Calculated properties

Formula & Symmetry & System & Theory & Remark & Result \\
\hline
HfO2 & Pca21 & Ag on Hf's site & DD-RSH-CAM & the carriers may be the host's own; a charge may not be stable & highest stable charge 1 e \\
ZrO2 with the monoclinic P21/c structure and dual cation substitution by Lu (3.12%) and Ta (3.12%) & - & stress-free, one quasi-random Zr30LuTaO64 cell & r²SCAN & not checked against measurements & energy relative to the polar Pca21 phase -48.9 meV per formula unit \\
decomposition of adsorbed Rh(PF3)2 to adsorbed Rh(PF3) and adsorbed PF3 on the Rh(211) surface & - & - & RPBE//rev-vdW-DF2 & this method puts whole depositions too far uphill & reaction energy (each species adsorbed separately) -0.36 eV \\
ruthenium aluminide (RuAl) & Pm-3m, #221 & vacancy-mediated migration of Li, on Ru's site, paired with a vacancy of Ru & r²SCAN & - & Bader charge of Li (in the lowest state) 0.83 e; magnetic moment of Li (in the lowest state) 0.0 μB; relaxation volume (in the lowest state) 0.8 Å³; shortest Li-Al distance (in the lowest state) 2.65 Å; shortest Li-Ru distance (in the lowest state) 2.90 Å \\
polar orthorhombic Hf0.5Zr0.5O2 (space group Pca2₁) & - & (111) film at -1% biaxial strain, one quasi-random Hf16Zr16O64 cell, single domain, axis 1 the long one and 3 along the polarization as counted from fluorite & r²SCAN & not checked against measurements & elastic constant C11 404 GPa; elastic constant C22 412 GPa; elastic constant C33 400 GPa; elastic constant C23 136 GPa; elastic constant C13 121 GPa; elastic constant C12 160 GPa \\
InGaZnO4 (amorphous) & - & O atom (bonded to 2 In, 1 Ga and 1 Zn; 3.65 Å from the defect) at an O vacancy (charge +2; the missing O was bonded to 2 In and 2 Ga; nearest metals Ga at 2.2 Å, In at 2.3 Å, Ga at 2.3 Å, In at 2.7 Å and Zn at 3.0 Å) & r²SCAN & not checked against measurements; a learned potential made the glass; includes a lasting rearrangement of the glass; without the cell's charged background, about 0.2 eV higher per unit of positive charge; with the core hole its sign may differ & initial-state O 1s binding-energy shift (relative to its element's mean in the defect-free film) 0.04 eV; initial-state O 1s binding-energy shift (relative to the same atom without the defect) 0.04 eV \\
Ga9Pt2Y3 & Immm, #71 & r2SCAN structure, axes a < b < c & LAK + Boltzmann transport with a constant mean free path & the same calculation in r2SCAN missed its lab check; so anisotropic that a polycrystal's value can lie far from the mean & apparent carrier density from the size of the mean Hall coefficient at 295 K 3.17 ×10²² cm⁻³; Hall mobility at 295 K per nm of mean free path 0.958 cm²/(V s) \\
amorphous phase of MgSiO3 & - & reaction Mg-O + HF → Mg-F + H-O of one molecule with one Mg-O bond, at one 3.05 Å bond picked as typical, with the attacked Mg bonded to 5 O, and the leaving O to 2 Si at angles of 77° and 149° to the bond & PBE0-D3(BJ) on r2SCAN+rVV10 geometries & a learned potential made the glass & calculated gap of the cell at Γ (before the molecule comes) 5.89 eV; calculated gap of the cell at Γ (with the molecule beside it, before it reacts) 6.25 eV \\